Computed values

Within DFT-r2SCAN, the H-Ti pair (Hᵢ–Ti_Si) in 4H-silicon carbide (4H polytype, charge +1, Cs symmetry, atom: the defect's H, with 1 C and 1 Ti as neighbours) is found to have a bond angle C-H-Ti of 158 degrees.